DFT results

With DFT-PBEsol, we obtain for Mn3Pb (space group Cmcm, No. 63) a density of 11.00 g/cm³, a mean distance to the nearest neighbour of 2.477 Å, a lattice constant a of 5.513 Å, a lattice constant b of 9.549 Å, a lattice constant c of 4.266 Å and a mean distance from the Mn site to its 12 nearest neighbours of 2.692 Å. With rev-vdW-DF2, we obtain for Mg2Al2Se3Te2 (space group P-3m1, No. 164) a hole mass (harmonic mean over directions) of 2.006 m_e, a shear modulus (Hill average) of 19.35 GPa, a Young's modulus (Hill average) of 48.67 GPa, an elastic constant C11 of 78.35 GPa and an elastic constant C12 of 27.38 GPa. Calculations on ZrRu2Si (space group Fm-3m, No. 225) (6 GPa) with EV93 yield a computed smallest direct gap of 0.435 eV. Calculations on MgZrCu (space group P4/nmm, No. 129) with DFT-HSE06 (remark: doubtful: it includes the strain energy of another functional's geometry) yield a formation energy of -0.1 eV per atom. With DFT-r2SCAN, we obtain for Ba5Bi2O2 (space group P4/mmm, No. 123) a volume of 34 Å³ per atom. With DFT-PBEsol, we obtain for Ba2Ag (space group I4/mmm, No. 139) a lowest optical phonon at the zone centre (negative if imaginary) of 54.84 cm⁻¹, a resistivity from phonons at 300 K (in the basal plane) of 36.49 μΩ cm, a resistivity from phonons at 300 K (along c) of 44.76 μΩ cm, an electron-phonon coupling constant λ of 0.359 and an electrons' mean free path at 300 K of 5.301 nm. With DFT (LDA), we obtain for Na2MoBr6 (space group R-3) (-3% uniaxial strain along [11-20]) a computed band gap of 0.0 eV. Calculations on AlB2-type ZrB2 (-0.5% equibiaxial strain in (10-10)) with DFT-r2SCAN (remark: without LO-TO splitting) yield a highest zone-center phonon of 788 cm⁻¹. Calculations on Zr3N (space group P6322) with r2SCAN+SOC yield a formation energy of -1.1 eV per atom. Calculations on TaTi2Mo9 (space group Immm, No. 71) with DFT-r2SCAN yield a density of 10.02 g/cm³, a mean distance to the nearest neighbour of 2.724 Å, a lattice constant a of 4.467 Å, a lattice constant b of 6.317 Å, a lattice constant c of 13.39 Å and a mean distance from Ta to its 8 nearest neighbours of 2.741 Å. Calculations on Ti2V3Pd (space group R-3m, No. 166) (lattice fixed to that of Ti2V3Ni) with DFT-HSE06 yield a computed band gap of 0.0 eV. Calculations on TiRu2IrAl2 (space group Cmmm) with DFT-HSE06 yield a formation energy of -1.1 eV per atom.